Computed values

BaIrGe3 (#107) / MACE-MPA-0 (machine-learned potential) / mean atomic volume: 22.0 Å3/atom
BaLaCd2Zn2 (#164) / r2SCAN+SOC / mean atomic volume: 28.1 Å3/atom
RuPd2NiGe2 (#115), +0.5% uniaxial strain along [001] / HISS / mean atomic volume: 14.1 Å3/atom
TiSeTe (#164) / DFT (LDA) / mean atomic volume: 22.5 Å3/atom
Cs4AuI2Cl (#10) / r2SCAN+D3(BJ)-ATM+SOC / mean atomic volume: 50.5 Å3/atom
LaZrCo2Ge2 (P-3m1) / HSEsol / mean atomic volume: 17.8 Å3/atom
HfFeGa5 (#123) / TM / mean atomic volume: 15.5 Å3/atom
Cd6TeSe5 (#8) / PET-OMat-S (machine-learned potential) / mean atomic volume: 30.9 Å3/atom